Q: What does r2SCAN+rVV10 give for Ba2CaB2N4 (P21/c)?
A: The volume is 16.8 Å³/atom.

Q: What does r2SCAN+rVV10 give for Ba2 Mg1 Te3 (Pnma)?
A: The density is 5.08 g/cm³, the energy above competing phases is -7 meV/atom and the cohesive energy is 4.06 eV/atom.

Q: What does r²SCAN give for Li2NH (Pnma)?
A: The density is 1.45 g/cm³, the energy above competing phases is -22 meV/atom and the cohesive energy is 3.15 eV/atom.
In the lab, Li2NH (phase not stated) shows a density of 1.48 g/cm³.

Q: What does r2SCAN+rVV10 give for C14 Cs2 Te3 (P-1)?
A: The bulk modulus is 56 GPa.

Task: estimate the r2SCAN+U result for Ge1 O32 V1 W7 Y7 (P1).
Answer: shear modulus 70 GPa and Young's modulus 182 GPa

Q: What does HSE give for Cu4 Hf3 O8 (R-3m)?
A: The calculated least direct gap is 3.23 eV and the calculated band gap with spin-orbit coupling is 3.21 eV.

Task: estimate the HSE result for ordered CsRbBa0.5Sr0.5ThO4 (Pma2).
Answer: calculated least direct gap 4.76 eV and calculated band gap with spin-orbit coupling 4.48 eV

Q: What does HSE give for Nb9 O25 V1 (I-4)?
A: The calculated least direct gap is 3.72 eV.

Q: What does r2SCAN+rVV10 give for the (11-23) surface of N8 P4 Pb1 Sn1 (R3m) (remark: may be polar)?
A: The surface energy is 1.68 J/m2.

Q: What does GGA-PBEsol give for the (113) surface of Ba5 Ge3 (P4/ncc) (remark: perhaps lowered by a distortion)?
A: The surface energy is 0.52 J/m2.

Task: estimate the r²SCAN result for Al1 Mn1 Ti1 (Imma).
Answer: spin polarisation of the current, negative for the minority spin 40 %, lowest plasma frequency of any direction 2.99 eV, highest plasma frequency of any direction 4.24 eV, resistivity times mean free path 12.9 10⁻¹⁶ Ω m², resistivity times mean free path, along the best axis 10.6 10⁻¹⁶ Ω m² and resistivity times mean free path, along the worst axis 19.3 10⁻¹⁶ Ω m²

Task: estimate the r²SCAN result for B1 Co14 La2 (P4_2/mnm) (elements: metals).
Answer: energy of the cheapest swap of two unlike atoms 1.56 eV